Computed values

Ti adatom on Si/Ti-terminated C54 TiSi2(100), ideal termination, axes in increasing length a, b, c by r²SCAN (remark: not checked against measurements; may depend on the cell's size; may not be converged with the cell's size; uses lower magnetic states in which it wasn't relaxed; this ideal face wouldn't be stable in equilibrium) -> effective energy of formation at 300 °C with respect to the bulk stoichiometric crystal -0.33 eV
surface Si vacancy on Si-terminated LaSi2(101) (ThSi2 structure), top atoms rearranged into the most stable geometry found in the bulk-terminated surface cell by RPBE (remark: not checked against measurements; this form of the face wouldn't be stable in equilibrium) -> effective energy of formation at 300 °C with respect to the bulk stoichiometric crystal 0.09 eV